DFT results

PBEsol on HSE06 geometries predicts that a S dopant on an O site complexed with a F dopant on an O site (S_O–F_O) in monoclinic HfO₂ (space group P2₁/c) (charge 0, spin 1/2, on the O site with 3 Hf at a mean 2.08 Å and the O site with 3 Hf at a mean 2.08 Å, about C1 symmetry, nucleus: Hf with 7 O at 2.05 to 2.27 Å, 3.49 Å from the atom with the most spin) (remark: hardly checked against measurements for such a metal; this charge is never the stable one; the orbital term is left out, and may be large; the isotropic part lacks core polarization) has an isotropic component of the ¹⁷⁷Hf hyperfine tensor of 7.86 MHz and a ¹⁷⁷Hf anisotropic hyperfine parameter b (A∥ = a + 2b) of -0.43 MHz.